Computed values

B2GP-PLYP-D3(BJ)//ωB97X-D3(BJ) run on gas-phase ion-pair formation e⁻ + Ti(OEt)3 → Ti(OEt)2⁺ + OEt⁻ + e⁻ (remark: not checked against measurements) finished: thermochemical threshold at 0 K = 9.25 eV
B2GP-PLYP-D3(BJ)//ωB97X-D3(BJ) run on gas-phase dipolar dissociation e⁻ + GeH₂(GeH₃) → GeH₂⁻ + GeH₃⁺ + e⁻ (remark: not checked against measurements) finished: thermochemical threshold at 0 K = 8.88 eV
ωB97M-V//ωB97X-D3(BJ) run on electron-induced fragmentation of a free Mo(OAc)₃ molecule into Mo(OAc)₂ + OAc⁺ + 2e⁻ with the ion in a rearranged structure (remark: not checked against measurements) finished: thermochemical threshold at 0 K = 11.89 eV
r²SCAN-D4//ωB97X-D3(BJ) run on the gas-phase ion-pair formation e⁻ + C2F5Cl → CF2Cl⁺ + CF3⁻ + e⁻, parent molecule: chloropentafluoroethane (remark: not checked against measurements) finished: thermochemical threshold at 0 K = 10.65 eV
ωB97M-V//ωB97X-D3(BJ) run on the gas-phase ion-pair formation e⁻ + Si(NCO)2 → Si(NCO)⁺ + NCO⁻ + e⁻ (remark: not checked against measurements) finished: thermochemical threshold at 0 K = 8.02 eV
r²SCAN-D4//ωB97X-D3(BJ) run on the gas-phase dissociative ionization e⁻ + WOBr4 → WBr4 + O⁺ + 2 e⁻ (remark: not checked against measurements) finished: thermochemical threshold at 0 K = 19.85 eV
r²SCAN-D4//ωB97X-D3(BJ) run on gas-phase dissociative electron attachment e⁻ + NEtMe → CH3NCHCH3 + H⁻, parent molecule: ethylmethylaminyl radical (remark: not checked against measurements) finished: thermochemical threshold at 0 K = 0.75 eV
r²SCAN-D4//ωB97X-D3(BJ) run on gas-phase ion-pair formation e⁻ + AlMe(SiH3) → Al(SiH3)⁺ + CH3⁻ + e⁻ (remark: not checked against measurements) finished: thermochemical threshold at 0 K = 9.58 eV
PBE0-D3(BJ)//ωB97X-D3(BJ) run on gas-phase dissociative ionization e⁻ + i-C3F7OCH3 → CH3OC(CF3)2 + F⁺ + 2 e⁻, parent molecule: heptafluoroisopropyl methyl ether finished: thermochemical threshold at 0 K = 21.96 eV
r²SCAN-D4//ωB97X-D3(BJ) run on gas-phase dipolar dissociation e⁻ + Mo(CO)₂(NO) → Mo(CO)(NO)⁻ + CO⁺ + e⁻ (remark: not checked against measurements) finished: thermochemical threshold at 0 K = 14.50 eV
PBE0-D3(BJ)//ωB97X-D3(BJ) run on dissociative ionization of gas-phase TaO(OH) by electron impact to give Ta(OH)⁺ + O + 2e⁻ (remark: not checked against measurements; a ground state's spin is unsure) finished: thermochemical threshold at 0 K = 14.76 eV
B2GP-PLYP-D3(BJ)//ωB97X-D3(BJ) run on gas-phase dissociative ionization e⁻ + CH2tBu → Me2C=CH2⁺ + CH3 + 2 e⁻, parent molecule: neopentyl radical (remark: not checked against measurements) finished: thermochemical threshold at 0 K = 9.76 eV
r²SCAN-D4//ωB97X-D3(BJ) run on electron-attachment-induced cleavage of vapor-phase VO₂ into neutral VO and the atomic oxygen anion (remark: not checked against measurements) finished: thermochemical threshold at 0 K = 4.32 eV
CCSD(T)//ωB97X-D3(BJ) run on electron-attachment-induced cleavage of vapor-phase RhH(CO)₂ into neutral Rh(CO)₂ and the atomic hydrogen anion (remark: not checked against measurements) finished: thermochemical threshold at 0 K = 2.26 eV
r²SCAN-D4//ωB97X-D3(BJ) run on gas-phase dissociative attachment (e + ZnCl₂(AsH₃) → AsH₃ + ZnCl₂⁻) (remark: not checked against measurements) finished: thermochemical threshold at 0 K = -0.87 eV
B2GP-PLYP-D3(BJ)//ωB97X-D3(BJ) run on reaction Ir(SiH₃)(CO)₃(g) + e⁻ → Ir(SiH₃)(CO)₂(g) + CO⁺(g) + 2e⁻ (remark: not checked against measurements) finished: thermochemical threshold at 0 K = 15.76 eV
B2GP-PLYP-D3(BJ)//ωB97X-D3(BJ) run on the gas-phase dissociative electron attachment e⁻ + FeCpMe(CO) → FeCp(CO)⁻ + CH3 (remark: not checked against measurements) finished: thermochemical threshold at 0 K = 1.30 eV
r²SCAN-D4//ωB97X-D3(BJ) run on gas-phase dissociative ionization e⁻ + Si(nPr)(OMe) → Si(OMe)⁺ + nPr + 2 e⁻ (remark: not checked against measurements) finished: thermochemical threshold at 0 K = 9.09 eV
PBE0-D3(BJ)//ωB97X-D3(BJ) run on gas-phase ion-pair formation e⁻ + MoO2Cl2(NHMe2) → MoO2Cl2⁻ + HNMe2⁺ + e⁻ (remark: not checked against measurements) finished: thermochemical threshold at 0 K = 6.36 eV
PBE0-D3(BJ)//ωB97X-D3(BJ) run on gas-phase dissociative ionization e⁻ + CuCp(CNMe) → Cu(CNMe) + Cp⁺ + 2 e⁻, CNMe: methyl isocyanide (remark: not checked against measurements) finished: thermochemical threshold at 0 K = 11.91 eV
r²SCAN-D4//ωB97X-D3(BJ) run on F atom elimination from RhF(NH₂) upon gas-phase electron capture to leave the Rh(NH₂)⁻ anion (remark: not checked against measurements; a ground state's spin is unsure) finished: thermochemical threshold at 0 K = 3.56 eV
B2GP-PLYP-D3(BJ)//ωB97X-D3(BJ) run on production of OH⁻ plus Os(OH)₃ by dissociative attachment of a free electron to vapor-phase Os(OH)₄ (remark: not checked against measurements; a ground state's spin is unsure) finished: thermochemical threshold at 0 K = 1.39 eV
r²SCAN-D4//ωB97X-D3(BJ) run on gas-phase dissociative electron attachment e⁻ + SiH3(NHMe) → SiH3 + NHMe⁻ (remark: not checked against measurements) finished: thermochemical threshold at 0 K = 3.47 eV
PBE0-D3(BJ)//ωB97X-D3(BJ) run on gas-phase dissociative ionization e⁻ + Zn(allyl)Me → Zn(allyl) + CH3⁺ + 2 e⁻ (remark: not checked against measurements) finished: thermochemical threshold at 0 K = 12.90 eV